Simulation summary

HISS gives CaIn2Sb in P4/mmm (at 3 GPa) (remark: doubtful) a mean Fermi velocity ⟨v$_{F}$⟩ of 7.889 10⁵ m/s.
r2SCAN meta-GGA predicts that oxygen in C2/m (remark: doubtful) has a hole effective mass m$_{h}$* harmonically averaged over directions of 2.034 m0.
DFT-LDA predicts that carbon ditelluride in Pbcn (at 1.5 GPa) has a lowest q = 0 optical phonon frequency ν$_{opt}$ (minus sign if imaginary) of 18.54 cm-1.
r²SCAN+rVV10 predicts that Ti2Ru in P-3m1 has a mean atomic volume of 15.1 Å³/atom.
DFT (PBEsol) predicts that Ti7Ge4 in R-3m has a density of states within about 0.4 eV of the Fermi energy of 0.951 states/eV per atom.
PET-OMat-S (machine-learned potential) gives CdK$_{2}$GeSe$_{3}$S in Cmm2 a shear sound speed (polycrystalline) of 1.597 km/s and a Debye characteristic temperature from elastic data of 174.0 K.
DFT (PBEsol) predicts that Sr2LuNbO6 in C2/m (on the lattice of Sr2LaNbO6) has a conduction-band effective mass of 0.79 m0.
r²SCAN+rVV10 gives PtTiMo$_{2}$Se$_{8}$ in P2/m (at 2 GPa) a calculated band-gap energy of 0.00 eV.
DFT (PBEsol) gives PdBa$_{2}$S in Fd$\bar{3}$m a conduction-band effective mass of 0.30 m0.
DFT (PBEsol) gives Fe7Ni in Pmmm a mean atomic volume of 11.0 Å³/atom.
DFT (PBEsol) predicts that Ga$_{2}$ZnBa in Cmcm has a ΔE$_{f}$ of -0.32 eV per atom.
r2SCAN meta-GGA predicts that In$_{3}$PtPd$_{2}$Zr$_{3}$ in P$\bar{6}$2m has a density of states within about 0.2 eV of the Fermi energy of 0.375 states/eV per atom.
GW (G₀W₀@HSE06) predicts that CuNCO in P2$_{1}$/m (-1.5% biaxial strain in the (001) plane) has a calculated band-gap energy of 4.99 eV.
DFT (PBEsol) predicts that NiPt$_{5}$As in P4/mmm has a density of states within about 0.4 eV of the Fermi energy of 1.050 states/eV per atom and a maximum atom-resolved spin moment of 0.789 μB.
rev-vdW-DF2 predicts that 3R-tungsten(IV) sulfide (+1.5% uniaxial strain along [1-100]) has a strain energy per atom of 2.598 meV per atom and a uniaxial tensile stress (negative in compression) of 3.272 GPa.
PBEsol+DMFT gives FeMnCs$_{2}$C$_{6}$N$_{6}$ in Fm$\bar{3}$m a maximum long-time d-shell magnetic moment in the paramagnetic phase of 4.758 μB and a max. d-shell μ$_{inst}$ of 4.783 μB.